Calculated properties

Compound & Space group & Theory & Result \\
\hline
Te3MoO12 & Pmm2 & DFT (PBEsol) & density ρ 5.076 g/cm3; average nearest-neighbor distance ⟨dNN⟩ 1.875 Å; lattice constant a 5.358 Å; b-axis lattice constant 10.71 Å; c 3.822 Å; average distance from the Te site to its 5 nearest neighbors 1.903 Å \\
zinc-blende GaBi & F-43m & r2SCAN meta-GGA & density ρ 7.217 g/cm3; average nearest-neighbor distance ⟨dNN⟩ 2.751 Å; lattice constant a 6.354 Å; average distance from the Bi site to its 4 nearest neighbors 2.751 Å \\
Sc4SeTe5 & Cm & rVV10 & density ρ 5.068 g/cm3; average nearest-neighbor distance ⟨dNN⟩ 2.824 Å; lattice constant a 14.92 Å; b-axis lattice constant 3.901 Å; c 10.19 Å; β angle of the conventional unit cell 97.83 deg \\
indium manganese fluoride (In2MnF4) & I4/mmm & r2SCAN meta-GGA & density ρ 4.964 g/cm3; average nearest-neighbor distance ⟨dNN⟩ 2.252 Å; lattice constant a 4.206 Å; c 13.63 Å; average distance from the Mn site to its 6 nearest neighbors 2.104 Å \\